compound	space group	method	volume [Å³ per atom]
NaMnPO4·H2O	P21	r2SCAN+U+rVV10	9.8
CaFe3Ti4O12	Im-3	r2SCAN	10.3